First-principles data

With r2SCAN, we obtain for zinc replacing copper (Zn_{Cu}) in wurtz-stannite CdCu₂SiS₄ (1/8 substitution) a lattice constant a of 7.820 Å, a lattice constant b of 6.390 Å, a lattice constant c of 6.224 Å, a mean distance from the doped site to its 4 nearest neighbours of 2.353 Å and a change in volume per atom of 1.706 %.